Calculated properties

the gas-phase ligand exchange Hf(CH3O)4 + AlH3 → HfH(CH3O)3 + AlH2(CH3O)
functional: PBE0-D3(BJ)//ωB97X-D3(BJ)
remark: not checked against measurements
enthalpy of the singlet transition state for step 2 of 2 relative to the separated reactants at 298 K: -90.6 kJ/mol